wet-etch step in which aqueous HF2⁻ breaks the Si-O bond of the SiO2 cluster model Si(OH)3-OSiH3, with 2 extra explicit water molecules and 1 M etchant, via an associative route
functional: DLPNO-CCSD(T)/CBS//B3LYP-D4 plus ωB97M-V/SMD solvation
remark: this method missed its lab check
Gibbs free energy barrier at 25 °C (largest rise from the reactants or any preceding minimum): 44.4 kJ/mol
log10 of the Eyring rate constant per bond (s⁻¹) at 25 °C and 1 M etchant: 5.0

rutile TiO2 with 2 Ti replaced by Al and 1 oxygen vacancy in a supercell of 16 formula units, film orientation: (110), biaxial strain: +1%, space group: Cm, configuration: lowest in energy found, axes: ideal rutile cell with a ≤ b
functional: PBEsol on r²SCAN+rVV10 geometries
remark: this method missed its lab check; the rutile cell can't hold a distortion that may lower it; for one orientation of the dopants
optical relative permittivity parallel to a: 6.22
ε_∞ (E ∥ b): 6.22
ε_∞ along c: 7.56

gas-phase reaction TaCl4(NMe2) → TaCl3(NMe2) + Cl
functional: r²SCAN-D4//PBE0-D3(BJ)
bond dissociation enthalpy (BDE) at 298 K: 375.6 kJ/mol

amorphous indium gallium zinc oxide with an atomic ratio of In:Ga:Zn = 1:1:4, O atom (neighbours Ga at 1.85 Å (which has 4 O), Zn at 1.99 Å (4 O), Zn at 2.06 Å (4 O), Zn at 2.40 Å (4 O); 2.82 Å from the defect) at an O vacancy (charge 0; the missing O was bonded to 2 Ga and 1 Zn; nearest metals Ga at 1.4 Å, Ga at 1.6 Å, Zn at 1.7 Å, Ga at 3.1 Å and Ga at 3.5 Å)
functional: HSE06 on r²SCAN geometries
remark: such values missed their lab check; a learned potential made the glass
¹⁷O quadrupole coupling C_Q (eQV_zz/h): -3.48 MHz
quadrupolar asymmetry: 0.85

gaseous AuI
functional: PBE0-D3(BJ)
Au-I bond distance, center to ligand: 2.487 angstrom
intrinsic atomic orbital charge on the central Au: 0.27 e
QTAIM charge on the central Au: 0.11 e

the reaction MoO(NH2)Cl4* + H* → MoO(NH2)Cl3* + HCl* on Mo/N-terminated β-Mo2N(001)
functional: harmonic transition-state theory on RPBE//rev-vdW-DF2
remark: a much lower path may exist; only an estimate, as no saddle converged
200 °C forward rate constant per site at unit coverages, log10(k/s⁻¹): -0.5
300 °C forward rate constant per site at unit coverages, log10(k/s⁻¹): 2.0
400 °C forward rate constant per site at unit coverages, log10(k/s⁻¹): 3.9
log10(k_rev/s⁻¹) at 300 °C, per site at unit coverages: -10.0

CsCl-type NiAl Σ3 (112)[1-10] symmetric tilt boundary with Co replacing Ni, 1.24 at/nm² of solute
functional: PBEsol + Landauer transport
remark: the same calculation in r2SCAN missed its lab check on pure metals' clean boundaries; the solute hardly binds there; the solute's site lies off the boundary plane; the functionals differ widely on the added resistance; what a magnetic solute adds depends strongly on the functional; the functionals differ on the solute's moment; may not be converged; its magnetic state is unsure
Δγ_GB (specific resistance change from the clean GB): 0.037 fΩ m²
specific resistance: 0.318 fΩ m²
R̄: 25.0 %
Landauer G/A: 0.7881 ×10¹⁵ S/m²

HfO2 (amorphous, 6.7 surface OH per nm²), C atom (bonded to 3 H and C; the lower in binding energy of 2 such) of intact adsorbed iPrOH, adsorbed at an areal density of 0.84/nm²
functional: PBEsol ΔSCF on r²SCAN+rVV10 geometries
remark: not checked against measurements; one small patch, and a learned potential made the glass
core-level C 1s binding-energy shift (relative to C bonded to 3 H and C in gaseous iPrOH): -1.11 eV

solid Al(C17H30N3)(Me)2 (C17H30N3 has SMILES C1CCC(N=C([N-]C2CCCCC2)N2CCCC2)CC1), molecular crystal, space group Pbcn, 4 formula units per primitive cell
functional: rev-vdW-DF2
ρ: 1.160 g/cm3
shortest lattice parameter: 10.015 angstrom
median of the three unit-cell edge lengths: 10.422 angstrom
maximum cell length: 18.301 angstrom

adsorbed Ti(C2H4)F3 on Al-terminated Al3Ti(110)
functional: optB88-vdW//rev-vdW-DF2
remark: the same calculation in rev-vdW-DF2 missed its lab check
E_f (vs. Ti(s), CH4(g), HF(g), H2(g)): -4.89 eV

Ge(111), with one H on each top Ge atom, etch step (*Ge)2GeF2 + HF(g) + NH3(g) → (*Ge)GeF3 + *GeH + NH3(g) (HF breaking the Ge-Ge back bond, with NH3 as the proton's relay; once the site has reacted with 1 HF), 1.25 nm² cell
functional: HSE06-D3(BJ)//r²SCAN+rVV10 with a ωB97M-V cluster correction
remark: not checked against measurements
co-adsorption energy of the two reactant molecules (negative if bound): -0.97 eV
relative energy of the separated products (separated reactants = 0): -0.12 eV
relative energy of the adsorbed product state (separated reactants = 0): -0.43 eV
E_des of the gaseous product: 0.31 eV

intermediate of the gas-phase reaction HN(CH3)2 + Si(OCH3)(OSiH3)3 → CH3OH + Si(OSiH3)3(N(CH3)2), singlet, whose only reacting bonds are the old H-N and the new Si-N; second reactant: a molecular model of a methoxy group; surface modeled: silica
functional: PBE0-D3(BJ)//ωB97X-D3(BJ)
remark: not checked against measurements
298 K enthalpy referenced to the isolated reactants: 65.8 kJ/mol